Formula	Space group	System	Theory	Remark	Result
Ti-Nb-W-Al compound TiNbWAl	F-43m	(110) slab, 6.7 Å film	HSE06 hybrid DFT	-	density of states within about 0.2 eV of the Fermi energy 0.457 states/eV per atom
Zr-Zn-In compound Zr4ZnIn	C2/m	(110) slab, 7.2 Å film	DFT (PBEsol)	-	density of states within about 0.2 eV of the Fermi energy 0.953 states/eV per atom
Rh-Zn-Ga compound RhZn2Ga	P63/mmc	(0001) slab, 7.9 Å film	optB88-vdW	doubtful: it includes the strain energy of another functional's geometry	surface energy σ 1.14 J m⁻²
1T-PdSe2	-	neutral Pd vacancy defect (VPd), 27-atom cell, Se-rich	HSE06 hybrid DFT	doubtful: it includes the strain energy of another functional's geometry	ΔEf 2.12 eV
Sr-Pd-Sn compound Sr3Pd2Sn3	C2/m	-	HSE06 hybrid DFT	doubtful: it includes the strain energy of another functional's geometry	ΔHf -0.76 eV per atom
In2Ga4As3Sb3	P31m	Al replacing In (AlIn), 1 in 6	HISS	-	computed widest band gap in the vicinity of the Fermi level 0.699 eV; computed energy separation between the highest filled and lowest empty states 0.699 eV
strontium lanthanum nickel oxide SrLaNiO4	I4mm	(100) slab, 9.5 Å film	AM05	-	total magnetic moment per atom 0.12 μB per atom
Y3PtAu2In3	P31m	neutral H interstitial, 27-atom cell	HSE06 hybrid DFT	-	density of states within about 0.4 eV of the Fermi energy 0.360 states/eV per atom